First-principles data

PET-OMat-S (machine-learned potential) run on orthorhombic Ni₅Mo [Cmmm], (100) slab, film 7.1 angstroms in thickness finished: surface energy = 2.50 J/m2
PET-MAD-S 1.6+D3(BJ) (machine-learned potential) run on RbAuSeS2 [C2/c], (110) surface, 10.9 Å film finished: surface energy = 0.29 J/m2
DFT-r2SCAN run on SrAu2Zn2 [P4/nmm], (100) surface, 6.8 Å film finished: surface energy = 0.80 J/m2
MACE-MPA-0 (machine-learned potential) run on tetragonal Al₅Pt₄Rh [P4/m], (110) slab, film 19.1 angstroms in thickness finished: surface energy = 1.62 J/m2
HISS run on tetragonal Al₅Ni₃Pt₂ [P4/mmm], (101) slab, film 11.6 angstroms in thickness (remark: doubtful: it includes the strain energy of another functional's geometry) finished: surface energy = 2.27 J/m2
DFT (LDA) run on tetragonal Cu₃CoTi₄ [I4mm], (100) slab, film 8.6 angstroms in thickness (remark: doubtful: it includes the strain energy of another functional's geometry) finished: surface energy = 2.03 J/m2
DFT-PBEsol run on cubic AlCuRh₂ [Fm-3m], (110) slab, film 8.3 angstroms in thickness finished: surface energy = 2.18 J/m2
DFT-PBEsol run on tetragonal WNb₈ [I4/mmm], (110) slab, film 20.8 angstroms in thickness finished: surface energy = 2.35 J/m2
DFT-PBEsol run on cubic MnWTa₂ [Fm-3m], (110) slab, film 6.6 angstroms in thickness finished: surface energy = 3.18 J/m2
AM05 run on BaCa2Mg2In2 [R-3m], (11-20) surface, 12.7 Å film (remark: doubtful: it includes the strain energy of another functional's geometry) finished: surface energy = 0.79 J/m2
DFT-PBEsol run on orthorhombic Zn₂YGe₂ [Cmcm], (110) slab, film 7.8 angstroms in thickness finished: surface energy = 1.25 J/m2
DFT-HSE06 run on cubic Zn₂AgLa [Fm-3m], (110) slab, film 7.2 angstroms in thickness (remark: doubtful: it includes the strain energy of another functional's geometry) finished: surface energy = 0.87 J/m2